Simulation summary

Compound	Symmetry	Theory	Energy of formation [eV per atom]	measured
ZrAgSn	I4/mmm	DFT-PBEsol	-0.39	-
PbSeS	P4/mbm	SevenNet-l3i5 (machine-learned potential)	-0.31	-
chromium disilicide	Fddd	WC	-0.38	CrSi2 (P6222): formation enthalpy = -80 kJ/mol, or -0.276 eV/atom (298 K)
CePt$_{2}$Al$_{2}$	P4/nmm	SevenNet-0 (machine-learned potential)	-1.09	-